compound  space group  functional  result
Au12Ba2Ga7  P-3, No. 147  r2SCAN  PDOS(E_F) of barium 5d orbitals per eV per atom of Ba 0.57; PDOS(E_F) of gold 5d orbitals per eV per atom of Au 0.11; PDOS(E_F) of gallium 4s orbitals per eV per atom of Ga 0.11; PDOS(E_F) of gallium 4p orbitals per eV per atom of Ga 0.58
AsBa2BiGa  P21/m, No. 11  r2SCAN+rVV10  magnitude of the Bi quadrupole coupling constant 492 MHz; highest ν_NQR(Bi) 75.8 MHz; electric field gradient (EFG) V_zz at arsenic nuclei 11.8 ×10²¹ V/m²; EFG asymmetry parameter η at the As site 0.89; magnitude of the As quadrupole coupling constant 88.6 MHz; highest ν_NQR(As) 49.9 MHz
orthorhombic F6W  -  r2SCAN+rVV10  W 5d PDOS per atom integrated over occupied states 2.7; occupied W 5d band center relative to the valence band maximum -3.48 eV; F 2p PDOS per atom integrated over occupied states 5.4; occupied F 2p band center relative to the valence band maximum -1.42 eV
Cr3GeN  P-421m  r2SCAN  optical reflectivity R at 450 nm 44 %; optical reflectivity R at 550 nm 47 %; optical reflectivity R at 633 nm 49 %; optical reflectivity R at 650 nm 49 %
Cs2Cu3F12Ir  R-3m, No. 166  HSE06  calculated min. direct gap 2.20 eV
AgZnGa6  C2/m  r2SCAN  width of the photon-energy range with hyperbolic dispersion 0.00 eV; average interband dielectric loss factor ε″ over the 800–2500 nm band 86
SrLaMnTiO6  P1  r2SCAN+U  single-crystal elastic constant C24 14.6 GPa; single-crystal elastic constant C25 2.5 GPa; single-crystal elastic constant C26 21.2 GPa; single-crystal elastic constant C34 2.8 GPa; single-crystal elastic constant C35 16.9 GPa; single-crystal elastic constant C36 -2.1 GPa
AgIrLa2Zn  P21/m, No. 11  r2SCAN  interband contribution to ε_2 at 3 eV 14; interband contribution to ε_2 at 5 eV 6.6
CaF6Np  Fm-3m, No. 225  r2SCAN  ΔH_f -4.05 eV per atom
Ca3InMg2  P4/mmm, No. 123  r2SCAN  PDOS(E_F) of calcium 3d orbitals per eV per atom of Ca 0.58; PDOS(E_F) of indium 5s orbitals per eV per atom of In 0.038; PDOS(E_F) of indium 5p orbitals per eV per atom of In 0.53
Rb3Y2PuSe6  C2/m  r2SCAN+rVV10  Rb 4p PDOS per atom integrated over occupied states 6.0; occupied Rb 4p band center relative to the valence band maximum -11.31 eV; Y 4d PDOS per atom integrated over occupied states 1.7; Pu 6d PDOS per atom integrated over occupied states 2.0; Pu 5f PDOS per atom integrated over occupied states 5.3; occupied Pu 5f band center relative to the valence band maximum -0.57 eV
AuIrNSr2  P4/mmm, No. 123  r2SCAN  ρλ product along the least favorable axis 27.3 ×10⁻¹⁶ Ω m²
Fr2Au2Tl  C2/c  r2SCAN  average Bader volume per Fr atom 42.2 Å^3; average Bader volume per Au atom 34.9 Å^3; average Bader volume per Tl atom 35.7 Å^3
Au2YZn4  Cmmm, No. 65  r2SCAN  position of the reflectivity dip 620 nm; reflectivity at the dip wavelength 60 %
Sc2Ti4Si3N3  C2/c  r2SCAN  absorption cross section per particle volume (C_abs/V) for a small sphere immersed in water, 400 to 700 nm 17 μm²/μm³; absorption cross section per particle volume (C_abs/V) for a small sphere immersed in water, 700 to 1350 nm 5.6 μm²/μm³
Ti4SiN3  P63/mmc  r2SCAN  average Bader volume per Ti atom 8.4 Å^3; average Bader volume per Si atom 19.9 Å^3; average Bader volume per N atom 11.2 Å^3